* Zr-Ag-Zn compound Zr3Ag4Zn2 (No. 66), (111) facet: r2SCAN+rVV10 vacuum work function 3.87 eV
* scandium gallium oxide (Sc3Ga5O12) (No. 230): r²SCAN electron density-of-states effective mass 0.77 m_0, hole density-of-states effective mass 8.24 m_0, smallest vertical gap to the next band up among states near the conduction band edge 0.16 eV, lightest principal electron mass 0.89 m_0, largest principal value of the conduction-band effective mass tensor 0.89 m_0, absolute CBM offset between spin channels 0.00 eV
* scandium ruthenium silicide (Sc3RuSi3) (No. 12), spin-orbit: if heavy: r²SCAN electron-phonon-coupling-weighted log-average phonon energy 24.2 meV, product λ⟨ω²⟩ of EPC constant and mean square phonon frequency in r2SCAN, with any SOC correction 211 meV²
* bcc SF6(100) surface (No. 229): r2SCAN+rVV10 surface energy σ 0.08 J m-2
* CaMg4Ga2 (P42/mnm): isotropic Eliashberg theory in PBEsol superconducting critical temperature Tc from the isotropic Eliashberg equations 2.6 K
* CdIn2Se4 (I-42m): strained cells' levels (r2SCAN, without spin-orbit coupling) valence-band deformation potential 1.9 eV
* samarium manganese titanium oxide (Sm2MnTiO6) (No. 14): r2SCAN+U bulk modulus B 173 GPa
* magnesium zinc sulfide (MgZn2S3) (No. 36): HSEsol average volume per atom 20.3 Å³/atom